Q: What does hybrid DFT (HSE06) give for monoclinic AsCrS4 (space group C2/m, monoclinic) (remark: doubtful: it includes the strain energy of another functional's geometry)?
A: The enthalpy of formation is -0.4 eV per atom.

Q: What does PET-MAD-S 1.6 (machine-learned potential) give for rhombohedral CaO4Zn3 (space group R3m, rhombohedral)?
A: The V/N is 13 Å^3/atom.

Task: estimate the DD-PBE0 result for rhombohedral BrFIIn (space group R3m, rhombohedral).
Answer: calculated smallest valence-to-conduction band gap at the same k-point 1.988 eV

Task: estimate the hybrid DFT (HSE06) result for monoclinic Br2Cl4GeRbSc (space group C2, monoclinic) (remark: doubtful: it includes the strain energy of another functional's geometry).
Answer: formation energy referenced to the P312 phases of RbScGeCl6 and RbScGeBr6 -0.837 meV per atom

Q: What does WC give for trigonal Bi2P2TiZr3 (space group P3m1, trigonal) (remark: doubtful: it includes the strain energy of another functional's geometry)?
A: The enthalpy of formation is -1.0 eV per atom.

Task: estimate the DFT (PBEsol) result for cotunnite-type BaH2.
Answer: bulk modulus B0 32 GPa

Task: estimate the DFT (PBEsol) result for tetragonal Cu3S4Zr (space group I-42m, tetragonal).
Answer: calculated energy gap 0.0 eV

Task: estimate the DFT (r2SCAN) result for monoclinic AgBr5Pb2 (space group C2/c, monoclinic) (remark: without LO-TO splitting).
Answer: ω_max(Γ) 135 1/cm